First-principles data

Q: What does DFT-PBEsol give for the (110) Nb₈Sn surface (space group I4/mmm) (13.9 Å film)?
A: The density of states within about 0.2 eV of the Fermi level is 1.197 states/eV per atom.

Q: What does r2SCAN+D3(BJ) give for Te substituting for S (Te_S) in AgCd₂TlS₄ (space group I-42m) (1 in 16)?
A: The substitution energy is 0.7 eV.

Task: estimate the DFT-r2SCAN result for the (110) YScRhPt surface (space group P4mm) (7.0 Å film).
Answer: mean distance to the nearest neighbour 2.754 Å, distance between the film's outermost nuclei 5.043 Å and shortest distance between two atoms 2.613 Å

Task: estimate the DFT-HSE06 result for the (100) surface of Mg2Cd3Se2Te3 (space group I-4m2) (8.9 Å film).
Answer: calculated smallest direct gap 2.396 eV

Q: What does DFT-r2SCAN give for a neutral Co-site vacancy (V_Co) in cubic Laves phase ZrCo₂ (24-atom cell)?
A: The density of states within about 0.4 eV of the Fermi level is 1.224 states/eV per atom.

Task: estimate the DFT-r2SCAN result for a neutral native Zr interstitial (Zrᵢ) in HfZr₂O (space group Pnna) (32-atom cell, from the pure elements).
Answer: formation energy 4.3 eV

Q: What does DFT-PBEsol give for the (100) HfNb₂IrO₈ surface (space group Cmmm) (10.2 Å film)?
A: The density of states within about 0.2 eV of the Fermi level is 0.416 states/eV per atom.

Task: estimate the DFT (LDA) result for P substituting for Te (P_Te) (site 1 of 4) in Ge₄STe₃ (space group Cm) (1 in 12).
Answer: calculated gap between filled and empty levels 0.000 eV

Task: estimate the SCAN+rVV10 result for ZrTa₆W (space group Pm-3).
Answer: volume 18 Å³ per atom

Q: What does r2SCAN+SOC give for Zr₂Ta₂WC₅ (space group Cm)?
A: The density of states within about 0.4 eV of the Fermi level is 0.284 states/eV per atom.

Task: estimate the DFT-HSE06 result for the (100) surface of Zr2PdGe2 (space group P4/mbm) (13.2 Å film).
Answer: calculated band gap 0.0 eV

Task: estimate the DFT-HSE06 result for the (10-10) Cs₂CaCdI₆ surface (space group P-3m1) (7.1 Å film).
Answer: surface energy 0.0 J/m²

Task: estimate the DFT-PBEsol result for Co₃Ni₂Ag₃ (space group Cmmm).
Answer: density 10.05 g/cm³, mean distance to the nearest neighbour 2.566 Å, lattice constant a 7.345 Å, lattice constant b 7.423 Å, lattice constant c 3.746 Å and mean distance from Ni to its 12 nearest neighbours 2.624 Å

Task: estimate the TM result for a neutral Si-site vacancy (V_Si) (site 1 of 3) in La₂Rh₃GaSi₄ (space group P-4m2) (30-atom cell).
Answer: density of states within about 0.4 eV of the Fermi level 0.559 states/eV per atom

Q: What does DFT (LDA) give for Y₂Ge₃ (space group Immm)?
A: The calculated band gap is 0.0 eV.

Q: What does DFT-HSE06 give for MgCd₂Zn₃Se₆ (space group P3m1)?
A: The calculated widest gap near the Fermi level is 1.987 eV and the calculated gap between filled and empty levels is 1.987 eV.

Q: What does DFT-r2SCAN give for the (010) LiMnF₄ surface (space group P2₁/c) (9.3 Å film)?
A: The surface energy is 0.5 J/m².

Task: estimate the DFT-r2SCAN result for Pb₂Sn₂HgS₅ (space group Cm) (remark: doubtful).
Answer: hole mass (harmonic mean over directions) 0.646 m_e

Q: What does DFT-HSE06 give for Au₃GeSb (space group P-1)?
A: The density of states within about 0.2 eV of the Fermi level is 0.275 states/eV per atom.

Task: estimate the TM result for NbCoSi (space group Pnma) (remark: doubtful: it includes the strain energy of another functional's geometry).
Answer: formation energy -0.8 eV per atom

Q: What does PET-OMat-S (machine-learned potential) give for Cu₂Al (space group I4₁/amd)?
A: The volume is 13 Å³ per atom.

Task: estimate the MACE-MPA-0 (machine-learned potential) result for Ni₄PdAg₃ (space group Fmmm).
Answer: shear modulus (Hill average) 52.63 GPa, Young's modulus (Hill average) 138.5 GPa, highest zone-centre vibration of the computed cell 218.2 cm⁻¹, energy of mixing from Pd5Ag3 and Ni5Ag3 in the Fmmm structure 18.20 meV/atom, Poisson's ratio (Hill average) 0.316 and longitudinal speed of sound in a polycrystal 4.470 km/s

Task: estimate the HSE12s result for Co substituting for Ag in AgCu2PS4 (space group Pmn21) (1 in 4).
Answer: calculated widest gap near the Fermi level 1.976 eV, calculated gap between filled and empty levels 1.976 eV, net spin moment of the cell 2 μB and largest spin moment on one atom 1.905 μB

Task: estimate the DFT-HSE06 result for a (100) slab of ScNi₂B₂C (about 8 Å thick (on the ordered crystal's own axes), with Co for the outermost Ni).
Answer: calculated band gap 0.0 eV

Task: estimate the DFT-HSE06 result for a neutral Ge-on-Rh antisite (5-fold site) in Rh5Ge7 (space group I4mm) (36-atom cell, Ge-rich) (remark: doubtful: it includes the strain energy of another functional's geometry).
Answer: formation energy 2.0 eV

Task: estimate the DFT-HSE06 result for a neutral O interstitial in Cs2ZnS2 (space group Ibam) (30-atom cell, from the pure elements) (remark: doubtful: it includes the strain energy of another functional's geometry).
Answer: formation energy -0.9 eV

Task: estimate the DFT-PBEsol result for the (010) surface of Ba2PdPH (space group P21/m) (8.8 Å film).
Answer: electron affinity 1.7 eV

Task: estimate the DFT-PBEsol result for a neutral Ni-site vacancy (V_Ni) in Ni₃Ge (space group P6₃/mmc) (24-atom cell, Ni-rich).
Answer: formation energy 1.0 eV

Task: estimate the DFT-r2SCAN result for Hf₂Ta₆Si₃Ge (space group C2).
Answer: formation energy -0.6 eV per atom

Q: What does DFT-HSE06 give for a neutral Ga-site vacancy (V_Ga) (site 3 of 4) in InGa₂P₂As (space group P3m1) (36-atom cell, from the pure elements) (remark: doubtful: it includes the strain energy of another functional's geometry)?
A: The formation energy is 4.5 eV.

Task: estimate the r2SCAN+rVV10 result for TiNi₂Al₅ (space group I4/mmm).
Answer: density of states within about 0.4 eV of the Fermi level 0.316 states/eV per atom

Task: estimate the DFT-r2SCAN result for AgInTeSe (space group P2₁).
Answer: energy of mixing from AgInTe2 and AgInSe2 in the P21 structure 10.63 meV/atom